Simulation summary

When a Ga atom (with a share of the trapped electrons; neighbours O at 1.83, 1.86 and 1.87 Å; nearest metal In at 2.75 Å; 1.43 Å from the defect) at an O vacancy holding one H (charge -1; as H on metal; the missing O was bonded to 1 In, 1 Ga and 1 Zn; nearest metals Ga at 1.4 Å, In at 1.7 Å, Zn at 2.2 Å, Zn at 3.3 Å and In at 3.5 Å) in amorphous-phase InGaZnO4 is calculated with LAK ΔSCF on r²SCAN geometries (remark: not checked against measurements; a learned potential made the glass; metals trap two of the electrons, and in HSE06 such forms are almost never as stable as charge +1; without the cell's charged background, about 0.2 eV higher per unit of positive charge), the XPS chemical shift ΔE_b of the Ga 2p level relative to its mean in the defect-free film is -0.55 eV.
We ran r²SCAN+rVV10 on the reaction O-Mo(NMe2)3* → O-Mo(NMe2)(NMeCH2)* + HNMe2 (hydrogen transfer between ligands; following O-H* + Mo(NMe2)4 → O-Mo(NMe2)3* + HNMe2; the grafted Mo is bonded to one O of the surface) on α-cristobalite SiO2(101) with 4.9 Q3 silanols (single Si-OH) per nm² (1.63 nm² supercell) and found that its zero-point vibrational energy correction to the barrier height is -0.12 eV and its ZPE(separated products) − ZPE(initial state) is -0.06 eV.
We ran r²SCAN+rVV10 on a free-standing (001) film of 4 cation layers cut from monoclinic (P21/c) HfO2 (with 2 × (O replaced by 2 F) on each face per 26 Å² cell) (remark: not checked against measurements) and found that its CN_eff (cation layer 1 from the surface, two-face average) is 6.5 and its CN_eff (cation layer 2 from the surface, two-face average) is 6.8.
When a surface Ru atom (bonded to 9 Ru, and to Ta of the adsorbate; level with the adsorbate-free surface's top heavy atom) beside intact adsorbed TaF5 on adsorbate-free Ru (0001) facet (coverage 0.99 × 10¹⁴ cm⁻²) is calculated with r²SCAN+rVV10, the length of the shortest ruthenium–ruthenium bond is 2.57 angstrom, the longest Ru–Ru bond length is 2.78 angstrom and the Ru–Ta(ads) bond length is 2.69 angstrom.